Computed values

AgTaO3 (space group R-3c, No. 167) / HSE06 / computed band gap: 3.5 eV
HgCdZn2Ti9N8 (space group R3m, No. 160) / r²SCAN / net moment: 0.0 μB/atom
K2Ti4O9 (space group C2/m, No. 12) / r²SCAN+rVV10 / bulk modulus: 83 GPa
scheelite-type PbWO4 / r²SCAN / shear modulus: 26 GPa / Young's modulus: 71 GPa
Sc5Ti4N7 (space group R-3m, No. 166), O at infinite dilution / r²SCAN / heat of solution of O on N's site: -7.07 eV / heat of solution of O on N's site at saturation: -0.06 eV / change of volume by one atom of O on N's site: -1.3 Å³
In4SbSe3 (space group I4/mmm, No. 139) / r²SCAN+rVV10 / shear modulus: 26 GPa / Young's modulus: 69 GPa
Hg4Cd30Te (space group P3, No. 143) / r²SCAN+rVV10 / volume: 23 Å³/atom
Ti2O3(011) surface (space group Immm, No. 71) / r²SCAN / surface energy: 1.1 J/m2
TiNbIr2B5 (space group P-3m1, No. 164) / r²SCAN / density: 10.49 g/cm³ / energy above competing phases: 113 meV/atom / cohesive energy: 6.87 eV/atom / states at Fermi level: 0.39 per eV per atom
TiNb2MoO10 (space group P2_1/m, No. 11) / rev-vdW-DF2 / volume: 14 Å³/atom
ordered CdTe0.5Se0.5 (space group Cmmm, No. 65) / r²SCAN+rVV10 / density: 5.42 g/cm³ / energy above competing phases: 57 meV/atom / cohesive energy: 2.52 eV/atom
Pd6CuSn2 (space group P4_2/mnm, No. 136) / r²SCAN / net moment: 0.0 μB/atom
KNa3Sn4O4F12 (space group Pmc2_1, No. 26) / HSE06 / net moment: 0.0 μB/atom
ThMgPN (space group P4/nmm, No. 129) / HSE06 / computed band gap: 1.9 eV
LiSr4SiS4(001) surface (space group Pban, No. 50) / r²SCAN / surface energy: 0.3 J/m2
Ag8MnGa7O8SeS7 (space group P1, No. 1) / r²SCAN / energy of formation: -1.0 eV/atom